DFT results

gaseous CHClBr⁻, singlet, anion of: bromochloromethyl radical
functional: ωB97X-D3(BJ)
net atomic charge of carbon in the Hirshfeld scheme: -0.35 e
net atomic charge of hydrogen in the Hirshfeld scheme: -0.02 e
net atomic charge of chlorine in the Hirshfeld scheme: -0.29 e
net atomic charge of bromine in the Hirshfeld scheme: -0.34 e

Rh/Rh(111), single adatom at a B-type step with alternating Rh and Ti edge atoms
functional: transition-state theory on PBEsol
remark: the same calculation in r2SCAN+rVV10 missed its lab check on barriers; the adatom is metastable, as it's lower once it enters or rearranges the surface; the added element's arrangement is assumed
jump rate per path over the step edge to the lower terrace at 25 °C: 0.084 s⁻¹
jump rate per path over the step edge to the lower terrace at 100 °C: 42 s⁻¹
jump rate per path over the step edge to the lower terrace at 250 °C: 50000 s⁻¹
jump rate per path over the step edge to the lower terrace at 400 °C: 2.5e+06 s⁻¹

diamond cubic silicon [Fd-3m], defect pair of a F interstitial and a substitutional Au dopant, charge +1, spin 1/2, about Cs symmetry, nucleus: Si with 3 Si at 2.34 Å and 1 Au at 2.46 Å, with the most spin
functional: HSE06
remark: the isotropic part lacks core polarization
smallest-magnitude principal value of the ²⁹Si hyperfine tensor: -53.2 MHz
median-magnitude eigenvalue of A(²⁹Si): -53.7 MHz
silicon-29 hyperfine interaction along the principal axis of strongest coupling: -167 MHz

amorphous In-Ga-Zn oxide (In:Ga:Zn = 5:1:6), O atom (bonded to 3 In and 2 Zn at 2.10 to 2.29 Å), defect-free, quenched sample 4
functional: r2SCAN
remark: such values missed their lab check; a learned potential made the glass
oxygen-17 quadrupolar coupling C_Q: -1.38 MHz
EFG tensor asymmetry: 0.76